| Formula | System | Functional | Remark | Result |
|---|---|---|---|---|
| SiHCl2 adsorbed on Si-terminated tetragonal WSi2(112) precovered with 6.4 Br per nm² | 1.24 nm² cell | RPBE//rev-vdW-DF2 | the same calculation in rev-vdW-DF2 missed its lab check on clean surfaces; the surface itself rearranges; the layer rearranges into a higher form than its reference, and a lower one may exist; the layer has a lower arrangement that the search missed | formation energy (against HCl(g), SiH4(g) and H2(g)) -0.05 eV |
| a-SiO2 terminated by OH at an areal density of 4.1 nm⁻² | band of the rock of CH3 bonded to N (the 2nd highest in wavenumber of 3 such; one mode per cell) at the reacting site before the step O-H* + (O)2Hf(C5H5)(NMe2)* → (O)3Hf(C5H5)* + HNMe2 (earlier: HfCp(NMe2)3 binds at O-H and loses NMe2 as HNMe2, then the grafted group loses NMe2 as HNMe2 to another O-H), simulation cell of 1.5 nm² | DFT-PBEsol | not checked against measurements; one small patch, and a learned potential made the glass | infrared intensity (per cell, field normal to the surface) 0.9 km/mol |